First-principles data

According to r2SCAN+rVV10, BrTe2 (#8) has a heat of formation of -0.17 eV/atom. In the lab, BrTe2 (phase not stated) shows a formation enthalpy of -48.22 kJ/mol (298.15 K, e.m.f.). According to DFT (r2SCAN), Fe3Rh4Sn (#123) has a computed band-gap energy of 0.00 eV.